{"formula": "Al3Ru2", "sg": "I4/mmm, #139", "case": "neutral V_Ru center, reference state for the removed atom: pure Ru", "xc": "r²SCAN", "remark": "not checked against measurements", "defect formation energy [eV]": 2.67}
{"formula": "the reaction MoO(C2H5)F3* → MoOF3* + C2H5* on Mo(110)", "xc": "harmonic transition-state theory on RPBE//rev-vdW-DF2", "log10 of the forward rate constant in s⁻¹ (200 °C)": 7.8, "log10 of the forward rate constant in s⁻¹ (300 °C)": 8.7, "log10 of the forward rate constant in s⁻¹ (400 °C)": 9.4, "log10 of the backward rate constant in s⁻¹ (300 °C, per site at unit coverages)": 1.5}